- PdSi(011) grown on La10Si8O3(10-10): r²SCAN+rVV10 work of separation 2.35 J/m², shortest distance across 2.29 Å, contact potential 1.92 eV
- W(110) on top of Sr-ended SrHfO3(010): r²SCAN+rVV10 spacing 2.37 Å